dissociative attachment process e + RuCl3 → Cl⁻ + RuCl2 in the gas phase
functional: CCSD(T)//ωB97X-D3(BJ)
remark: not checked against measurements
thermodynamic threshold energy at 0 K: -1.19 eV